DFT results

Calculations on 4H-NbSe2 [P-6m2] with PET-OMat-S (machine-learned potential) (remark: doubtful: it includes the strain energy of another functional's geometry) yield a formation energy from the elements of -0.81 eV/atom.
Calculations on rhombohedral LiNbO<sub>3</sub> [R3c] with DFT (LDA) (remark: doubtful: it includes the strain energy of another functional's geometry) yield a formation energy from the elements of -2.91 eV/atom. In experiments on it, the formation enthalpy is -1338 kJ/mol, or -2.774 eV/atom.
With DFT (PBE), we obtain for LaFe2Si2 [I4/mmm] a formation energy from the elements of -0.60 eV/atom.
With PW91, we obtain for delafossite PdCoO<sub>2</sub> (remark: doubtful: it includes the strain energy of another functional's geometry) a formation energy from the elements of -0.90 eV/atom.
With PET-OMat-S (machine-learned potential), we obtain for InAlN2 [Cm] a formation energy from the elements of -0.63 eV/atom.
With optB88-vdW, we obtain for HfZr<sub>2</sub>TiTe<sub>8</sub> [P2/m] a formation energy from the elements of -0.87 eV/atom.
With MACE-MPA-0+D3(BJ) (machine-learned potential), we obtain for ZrGeSi<sub>4</sub>N<sub>8</sub> [Pm] a formation energy from the elements of -0.97 eV/atom.
Calculations on Hf<sub>2</sub>Zr<sub>2</sub>N<sub>3</sub> [R3m] with DFT (PBE) yield a formation energy from the elements of -1.46 eV/atom.
With DFT (r2SCAN), we obtain for InAl<sub>2</sub>As<sub>2</sub>Sb [P3m1] a formation energy from the elements of -0.38 eV/atom.
With DFT (PBEsol), we obtain for Be<sub>2</sub>CdZnTe<sub>4</sub> [Cm] a formation energy from the elements of -0.34 eV/atom.
Calculations on MnSTe [Pca2<sub>1</sub>] with MACE-MPA-0 (machine-learned potential) yield a formation energy from the elements of -0.31 eV/atom.
With PET-OMat-S+D3(BJ) (machine-learned potential), we obtain for Ga3Al2Sb5 [R3m] a formation energy from the elements of -0.07 eV/atom.
Calculations on LiFeF4 [Cmmm] with DFT (PBEsol) (remark: not the ground state; doubtful: it includes the strain energy of another functional's geometry) yield a formation energy from the elements of -2.37 eV/atom.
Calculations on PdNiBi<sub>2</sub> [P-3m1] with DFT (PBE) yield a formation energy from the elements of -0.15 eV/atom.
Calculations on RbMnTe<sub>2</sub> [I-4m2] with AM05 (remark: doubtful: it includes the strain energy of another functional's geometry) yield a formation energy from the elements of -0.36 eV/atom.
With PBE+D3(BJ), we obtain for WMo<sub>3</sub>Te<sub>8</sub> [Pm] a formation energy from the elements of -0.22 eV/atom.
With AM05, we obtain for CuPt-type InAlP<sub>2</sub> (remark: doubtful: it includes the strain energy of another functional's geometry) a formation energy from the elements of -0.34 eV/atom.
Calculations on TiW<sub>2</sub> [Fmmm] with DFT (PBEsol) yield a formation energy from the elements of -0.03 eV/atom.
Calculations on MoB<sub>4</sub> [Immm] with DFT (r2SCAN) yield a formation energy from the elements of -0.17 eV/atom.
With PBE+D3(BJ), we obtain for W<sub>2</sub>HfSnS<sub>8</sub> [Pmm2] a formation energy from the elements of -0.76 eV/atom.
Calculations on Li4BaN2 [I41/amd] with PBE+D4 (remark: doubtful: it includes the strain energy of another functional's geometry) yield a formation energy from the elements of -0.48 eV/atom.
Calculations on B3 AlP with DFT (r2SCAN) (remark: doubtful: it includes the strain energy of another functional's geometry) yield a formation energy from the elements of -0.75 eV/atom. In the lab, AlP (F-43m) shows a formation enthalpy of -166.5 kJ/mol (single crystal, 298 K).
With PET-OMAD-S (machine-learned potential), we obtain for MoSi2-type Au<sub>2</sub>Al a formation energy from the elements of -0.35 eV/atom. Measurements on Au2Al (γ) find a formation enthalpy of -104.7 kJ/mol.
With PBE+D3(BJ), we obtain for La<sub>3</sub>Sc<sub>2</sub>GaTe<sub>9</sub> [P31m] a formation energy from the elements of -1.00 eV/atom.
With SevenNet-l3i5 (machine-learned potential), we obtain for Hf<sub>2</sub>N<sub>2</sub>O [C2/c] a formation energy from the elements of -2.22 eV/atom.
Calculations on In<sub>3</sub>GaO<sub>6</sub> [R3] with DFT (PBE) yield a formation energy from the elements of -1.55 eV/atom.
With DFT (PBEsol), we obtain for η-AuSn<sub>4</sub> [Ccce] (remark: doubtful: it includes the strain energy of another functional's geometry) a formation energy from the elements of -0.12 eV/atom. When AuSn4 (η, PtSn4 type, Aea2) is measured, the formation enthalpy is -39.5 kJ/mol, or -0.0819 eV/atom.
Calculations on Cu3Au-type Au<sub>3</sub>Li with DFT (PBEsol) yield a formation energy from the elements of -0.36 eV/atom.
Calculations on ScInSiGeO<sub>7</sub> [P1] with DFT (LDA) yield a formation energy from the elements of -2.69 eV/atom.
Calculations on Ta<sub>2</sub>W<sub>2</sub>SSe<sub>7</sub> [Pm] with rev-vdW-DF2 (remark: doubtful: it includes the strain energy of another functional's geometry) yield a formation energy from the elements of -0.71 eV/atom.
With DFT (PBEsol), we obtain for Hg<sub>3</sub>ZnS<sub>4</sub> [Amm2] a formation energy from the elements of -0.31 eV/atom.
With PET-MAD-S 1.6 (machine-learned potential), we obtain for PbGeSi<sub>4</sub>N<sub>8</sub> [Pm] a formation energy from the elements of -0.56 eV/atom.